Simulation summary

[HSEsol] ZrPdSi (space group P31m), Ga substituting for Si (next to 6 Pd and 3 Zr), 1 in 9: density of states within about 0.4 eV of the Fermi energy = 0.358 states/eV per atom
[vdW-DF-cx] Pt2B (space group P63/mmc): density of states within about 0.4 eV of the Fermi energy = 0.505 states/eV per atom
[DFT-PBEsol] MgZn2-type Mg2Ba: density of states within about 0.4 eV of the Fermi energy = 0.842 states/eV per atom
[DFT (LDA)] Ni3Ti-type Pd3Ti: density of states within about 0.4 eV of the Fermi energy = 0.524 states/eV per atom
[vdW-DF2] Ba2ZnGa4Si3 (space group P-4m2), neutral Si vacancy (4-fold site), 30-atom cell: density of states within about 0.4 eV of the Fermi energy = 0.297 states/eV per atom
[DFT-PBEsol] CoTiSi (space group P-62m), In_Ti center, 1 out of 9 (remark: doubtful: the average over energy may be far from the value at the Fermi level itself, and can even change the other way): density of states within about 0.4 eV of the Fermi energy = 0.725 states/eV per atom
[DFT-PBEsol] ThCr2Si2-type Co2NpSi2, Ge_Si center, 1 out of 10 (remark: not the ground state): density of states within about 0.4 eV of the Fermi energy = 1.686 states/eV per atom, electron spin polarization in an energy window around EF = 61.69 %, net μ_spin per cell = 18.94 μB, largest atomic spin magnetic moment = 3.162 μB
[DFT-HSE06] Al3NiTa2 (space group R-3m), In_Al center, 1 out of 12: density of states within about 0.4 eV of the Fermi energy = 0.389 states/eV per atom